DFT results

Compound & Case & Functional & Remark & Hf 4f7/2 relative binding energy (substrate line set to zero) [eV] \\
\hline
clean monoclinic HfO₂(-111) slab & surface Hf atom (bonded to 6 O, and to C of the adsorbate; 1.4 Å below the adsorbate-free surface's top heavy atom) beside intact adsorbed acetylacetone (enol), adsorbate coverage of 0.76 per nm² & HSE06 ΔSCF on r²SCAN+rVV10 geometries & its lab check passed, but had no case like this; at best metastable, as a reacted form is lower; less sure for a transition metal in a compound & 0.02 \\